DFT results

formula, space group, method, calculated VBM–CBM gap [eV]
Y3Au4Ga2, C2/m, HSE06 hybrid DFT, 0.00